Simulation summary

Formula & Space group & System & Functional & Result \\
\hline
Al$_{6}$CoNiRu$_{4}$ & Cmmm & neutral Al vacancy defect (8-fold site), 36-atom cell & GGA-PBEsol & mean radial displacement of the defect's first coordination shell (positive outward) -0.074 angstrom; maximum atomic displacement in the host lattice 0.133 angstrom \\
(0001) Ag$_{3}$Au surface & P6$_{3}$/mmc & 4.8 Å film & WC & work function Φ 4.8 eV \\